DFT results

TiRhAs (F$\bar{4}$3m); DFT (r2SCAN); single-crystal elastic constant C11 229 GPa; single-crystal elastic constant C12 142 GPa; single-crystal elastic constant C44 76.9 GPa